Calculated properties

Compound, Symmetry, Theory, Result
CaCu₃Ni₄O₁₂, "Im-3, #204", r2SCAN+U, magnetic moment at the Ni site 1.04 μ_B; magnetic moment at the O site -0.11 μ_B
MoTe₆W₂, "P-6m2, #187", DFT-HSE06, calculated min. direct gap 1.28 eV; calculated band gap in the presence of spin-orbit coupling 0.88 eV; calculated minimum direct band gap with spin-orbit coupling 0.90 eV
F₅KLiPd, "C2/c, #15", DFT-r2SCAN, NN Li–F separation 1.90 angstrom; NN Pd–F separation 1.96 angstrom; NN K–F separation 2.58 angstrom
Ga₃InSr, "Cmcm, #63", DFT-r2SCAN, Re(ε) at 633 nm -0.43; ε2 at 633 nm 29
Ag₈Se₆Te, "Pmn2₁, #31", DFT-r2SCAN, formation enthalpy -0.1 eV atom⁻¹
K2CeAg2Se4, C2/m, r2SCAN+rVV10, ⟨V_Bader⟩(K) 21.3 Å^3; ⟨V_Bader⟩(Ag) 20.2 Å^3; ⟨V_Bader⟩(Ce) 19.4 Å^3; ⟨V_Bader⟩(Se) 34.1 Å^3
Fe₇Ta₂, "Fmmm, #69", DFT-r2SCAN, ρλ product along the least favorable axis 29.9 ×10⁻¹⁶ Ω m²; spin polarization P of the electric current 51 %
La2MgPd5, I4mm, DFT-r2SCAN, "plasma frequency ωp 3.05 eV; Fermi velocity vF (rms) 4.10 ×10⁵ m/s; resistivity–mean free path product (ρλ) 25.2 ×10⁻¹⁶ Ω m²; ħω_p,min 2.84 eV; maximum plasma frequency 3.15 eV; product of bulk resistivity and mean free path (ρ0λ) along the optimal axis 23.3 ×10⁻¹⁶ Ω m²"
C₈H₇N₃O₃, "Cc, #9", r2SCAN+rVV10, electron effective mass in a direction tilted 21 degrees from the perpendicular to the ab plane 7.3 mₑ; electron effective mass along an axis tilted 11 degrees from [10−1] 12 mₑ
Ir₂S₂Sc₇, "Imm2, #44", DFT-r2SCAN, Fermi-level density of states g(EF) in the presence of SOC 0.50 per eV per atom; cohesive energy with SOC 5.48 eV atom⁻¹
K₃O₆Sc₂Tl, "C2/m, #12", DFT-r2SCAN, Vzz(Tl) 13.9 ×10²¹ V/m²; quadrupole asymmetry parameter for thallium 0.05; Vzz(Sc) 2.11 ×10²¹ V/m²; quadrupole asymmetry parameter for scandium 0.01; Sc NQCC (absolute value) 11.2 MHz; position of the highest-frequency peak in the scandium NQR spectrum 2.40 MHz
Ga₃NiV₁₂, "Pmmm, #47", DFT-r2SCAN, net spin moment 0.0 μ_B/atom